Calculated properties

* Rb2VBr5 in I4mm, -1.6% uniaxial strain along [001]: r2SCAN volume 36.4 Å³ per atom
* Li2MnSe4Si in I-42m, #121, under biaxial strain of +2.25% in the (001) plane: PBEsol+SOC mean electron mass 1.74 electron masses
* hexagonal NW in P-6m2, #187, under +4.5% shear between [0001] and [1-100]: HSE06 density of states within about 0.2 eV of the Fermi level 0.442 states/eV per atom, mean Fermi velocity 7.911 10⁵ m/s, energy relative to the unstrained cell 8.911 meV/atom, shear stress 5.970 GPa
* Hf2Pt3Si4 in P-3m1, #164: PBEsol energy of formation -0.63 eV per atom
* Ag2MgS4Sn in Ama2, #40: GW (G0W0@HSE06) calculated smallest direct gap 1.644 eV
* Cu2FeNi8 in C2/m, #12: EAM (force field) shear modulus (Hill average) 76.74 GPa, Young's modulus (Hill average) 198.8 GPa, Poisson's ratio (Hill average) 0.296, longitudinal speed of sound in a polycrystal 5.467 km/s, transverse speed of sound in a polycrystal 2.945 km/s, elastic Debye temperature 438.4 K
* SSe3TaW in P-3m1, #164, at a pressure of 6 GPa: rVV10 density of states within about 0.4 eV of the Fermi level 0.356 states/eV per atom
* Au2Li7 in P-31m, #162: LDA volume 15.5 Å³ per atom